compound & space group & system & theory & remark & result \\
\hline
trigonal Al$_2$As$_3$In$_4$Sb$_3$ & P3m1 & [11$\bar{2}$0] axis strained uniaxially by -1.6% & DFT (PBEsol) & - & strain-induced change in total energy 1.389 meV per atom; uniaxial stress (tension positive) -1.042 GPa \\
orthorhombic Al$_3$AsP$_2$ & Imm2 & [001] axis strained uniaxially by -0.75% & PET-OMat-S (machine-learned potential) & - & strain-induced change in total energy 0.286 meV per atom; uniaxial stress (tension positive) -0.573 GPa \\
BaCoSO & Cmcm & +1% biaxial strain in the (100) plane & PET-OMat-S (machine-learned potential) & - & strain-induced change in total energy 1.655 meV per atom; average in-plane normal stress (+ tensile, − compressive) 1.245 GPa \\
corundum-type Mg$_4$O$_9$Ta$_2$ & P$\bar{3}$c1 & (11$\bar{2}$0) plane strained biaxially by +3% & DFT (PBEsol) & - & strain-induced change in total energy 15.49 meV per atom; average in-plane normal stress (+ tensile, − compressive) 7.783 GPa \\
Mn2SeTe & Cm & +2% biaxial strain in the (010) plane, other dimensions held & PET-OMat-S (machine-learned potential) & doubtful & strain-induced change in total energy 6.110 meV per atom; average in-plane normal stress (+ tensile, − compressive) 1.550 GPa \\
KFe2BiAs & I4mm & +2.25% biaxial strain in the (100) plane & MACE-MPA-0 (machine-learned potential) & - & strain-induced change in total energy 0.807 meV per atom; average in-plane normal stress (+ tensile, − compressive) 0.387 GPa \\
monoclinic indium gallium nitride (InGa$_5$N$_6$) & Cm & (001) plane strained biaxially by -1% & GFN1-xTB (tight binding) & - & strain-induced change in total energy 1.342 meV per atom; average in-plane normal stress (+ tensile, − compressive) -1.611 GPa \\
rhombohedral magnesium tin nitride & R3m & (11$\bar{2}$0) in-plane biaxial strain of +3%, no out-of-plane cell relaxation & DFT (PBEsol) & - & strain-induced change in total energy 20.72 meV per atom; average in-plane normal stress (+ tensile, − compressive) 7.545 GPa \\
InGa3Al2N6 & Cm & -1% uniaxial strain along [010] & DFT (r2SCAN) & - & strain-induced change in total energy 1.055 meV per atom; uniaxial stress (tension positive) -2.905 GPa \\
tungsten disulfide & - & 2D form, strained +1.5% along both in-plane axes & DFT-LDA & - & strain-induced change in total energy 7.017 meV per atom; avg. in-plane σ$_{2D}$ (tension > 0) 2.750 N/m \\
cubic ordered Sc$_{0.25}$Al$_{0.75}$N & Pm$\bar{3}$m & [110] axis strained uniaxially by +3% & DFT (PBE) & - & strain-induced change in total energy 11.10 meV per atom; uniaxial stress (tension positive) 12.27 GPa \\
rhombohedral Ta-Cu-Al compound TaCuAl$_{10}$ & R$\bar{3}$ & [0001] axis strained uniaxially by +2% & EAM (force field) & - & strain-induced change in total energy 1.703 meV per atom; uniaxial stress (tension positive) 1.627 GPa \\